First-principles data

[r²SCAN with semicore states] amorphous InGaZnO4, O atom (bonded to 1 In, 1 Ga and 1 Zn at 1.83 to 2.18 Å), defect-free, quenched sample 2 (remark: such values missed their lab check; a learned potential made the glass): ¹⁷O C_Q = 3.86 MHz